Simulation summary

crystal & case & theory & remark & ionization energy [eV] \\
\hline
indium(I) chloride & ultrathin sheet & DFT-LDA & - & 5.29 \\
WMo3SSe7 & sheet, -2% biaxial strain in its plane & r²SCAN & doubtful & 5.55 \\
hafnium zirconium selenide Hf$_2$ZrSe$_6$ & ultrathin sheet, biaxially strained in plane by +3% & GGA-PBEsol & - & 5.77 \\
Hf3TiSe8 & sheet & GGA-PBEsol & - & 5.28 \\
tin zinc oxide Sn$_2$ZnO$_3$ & ultrathin sheet, biaxially strained in plane by +4% & vdW-DF-C09 & doubtful: it relaxed to a cell whose proportions differ from the given one's by over 8% & 4.95 \\
MgSnS2 & sheet, +4% uniaxial strain along a shortest lattice vector, other dimensions held & DFT-LDA & doubtful & 6.18 \\
Sb$_2$SeTe$_2$ & ultrathin sheet, biaxially strained in plane by +0.5% & HSE06@PBE & - & 5.30 \\
Bi$_2$GaSbTe$_6$ & ultrathin sheet, lattice parameters set to Bi$_2$InSbTe$_6$ values & PW91 & doubtful & 5.12 \\
molybdenum disulphide & ultrathin sheet, +0.5% in-plane uniaxial strain perpendicular to the shortest lattice vector & HSE & - & 6.42 \\
lead monoxide & ultrathin sheet, lattice parameters set to SnO values & GGA-PBEsol & doubtful: it relaxed to a cell whose proportions differ from the given one's by over 8% & 5.04 \\
germanium monotelluride & ultrathin sheet & PBE+SOC & - & 3.96 \\
WSSe & ultrathin sheet, biaxially strained in plane by -0.75% & GGA-PBE & doubtful & 5.79 \\
Bi$_2$ScSbSe$_2$Te$_4$ & ultrathin sheet, biaxially strained in plane by +6% & HSE & doubtful & 6.16 \\
cobalt(II) chloride & ultrathin sheet & GGA-PBE & - & 6.31 \\
BiSbSe$_3$ & ultrathin sheet & GGA-PBE & - & 5.74 \\
MoSeTe & ultrathin sheet, +3% uniaxial strain along the shortest lattice vector, other dimensions fixed & GGA-PBE & doubtful & 4.84 \\
GeCrTe$_3$ & ultrathin sheet, biaxially strained in plane by +2.4% & TPSS & - & 5.25 \\
Zr4S5Se3 & sheet & DFT-LDA & - & 6.11 \\
ordered Sb$_2$S$_{1.5}$Se$_{0.5}$Te & ultrathin sheet & HSE06@PBE & doubtful & 5.36 \\
SnGe$_5$Te$_3$Se$_3$ & ultrathin sheet & GGA-PBEsol & doubtful & 4.26 \\
Sn$_2$GeMgO$_4$ & ultrathin sheet, uniaxial strain of -0.8% parallel to the shortest primitive vector & GGA-PBEsol & doubtful & 4.64 \\
zinc tin oxide ZnSnO$_2$ & ultrathin sheet & PBE+D3 & doubtful & 4.14 \\
InSbSe$_3$ & ultrathin sheet & MS2 & doubtful & 5.36 \\
ordered Hf$_{0.5}$Zr$_{0.5}$Se$_2$ & ultrathin sheet, biaxially strained in plane by +1.6% & GGA-PBE & - & 5.74 \\